1. Sc₂HfSe₃S [Amm2]: r2SCAN+rVV10 photon-energy span of the hyperbolic band 0.00 eV, chroma 20, CIE L* 47, redness (a*) -4, color coordinate b* -19, minimum plasma energy over polarizations 3.50 eV
2. PtAlSi [Pnma]: r2SCAN photon-energy span of the hyperbolic band 0.00 eV, chroma 0.00, CIE L* 73, redness (a*) 0.00, color coordinate b* 0.00, minimum plasma energy over polarizations 5.40 eV
3. ScCuAsP [P4/nmm]: r2SCAN+rVV10 photon-energy span of the hyperbolic band 0.35 eV, chroma 4, CIE L* 77, redness (a*) 3, color coordinate b* 2, minimum plasma energy over polarizations 1.61 eV
4. B19 Mg₀.₅Cd₀.₅: r2SCAN photon-energy span of the hyperbolic band 0.00 eV, chroma 2, CIE L* 94, redness (a*) -1, color coordinate b* 1, minimum plasma energy over polarizations 6.20 eV
5. Na11Hg2Cd2 [C222]: r2SCAN photon-energy span of the hyperbolic band 0.00 eV, chroma 7, CIE L* 92, redness (a*) -1, color coordinate b* 7, minimum plasma energy over polarizations 3.86 eV
6. Bi₂TeI [R3̄m]: r2SCAN photon-energy span of the hyperbolic band 0.00 eV, chroma 6, CIE L* 76, redness (a*) -1, color coordinate b* -6, solar absorption efficiency of a flat surface 51 %
7. BaCd₂Pb₂ [I4/mmm]: r2SCAN photon-energy span of the hyperbolic band 0.00 eV, chroma 2, CIE L* 79, redness (a*) -2, color coordinate b* 2, minimum plasma energy over polarizations 3.40 eV
8. SrCuP [P6₃/mmc]: r2SCAN+rVV10 photon-energy span of the hyperbolic band 0.00 eV, chroma 3, CIE L* 73, redness (a*) -3, color coordinate b* 1, solar absorption efficiency of a flat surface 63 %
9. LuInSn₂ [P4/mmm]: r2SCAN+rVV10 photon-energy span of the hyperbolic band 0.00 eV, chroma 2, CIE L* 88, redness (a*) 0.00, color coordinate b* 2, minimum plasma energy over polarizations 7.36 eV
10. ordered Mg₀.₇₅Zn₀.₂₅ [P6₃/mmc]: r2SCAN photon-energy span of the hyperbolic band 0.00 eV, chroma 1, CIE L* 94, redness (a*) -1, color coordinate b* -1, minimum plasma energy over polarizations 6.42 eV
11. B2 HfRh: r2SCAN photon-energy span of the hyperbolic band 0.00 eV, chroma 25, CIE L* 65, redness (a*) 24, color coordinate b* 7, minimum plasma energy over polarizations 7.09 eV
12. Zr2Ag2Al [I4/mmm]: r2SCAN photon-energy span of the hyperbolic band 0.00 eV, chroma 4, CIE L* 77, redness (a*) 2, color coordinate b* -3, minimum plasma energy over polarizations 3.36 eV
13. ThIrP [P-6m2]: r2SCAN photon-energy span of the hyperbolic band 0.00 eV, chroma 10, CIE L* 70, redness (a*) 9, color coordinate b* 5, minimum plasma energy over polarizations 2.86 eV
14. Pd₆SnPo₂ [I4mm]: r2SCAN photon-energy span of the hyperbolic band 0.00 eV, chroma 6, CIE L* 83, redness (a*) -1, color coordinate b* 6, minimum plasma energy over polarizations 1.71 eV
15. YNiSi [Pnma]: r2SCAN photon-energy span of the hyperbolic band 0.00 eV, chroma 6, CIE L* 73, redness (a*) 2, color coordinate b* 5, minimum plasma energy over polarizations 2.85 eV
16. TiMoC2 [R-3m]: r2SCAN photon-energy span of the hyperbolic band 0.00 eV, chroma 8, CIE L* 71, redness (a*) 6, color coordinate b* -5, minimum plasma energy over polarizations 4.26 eV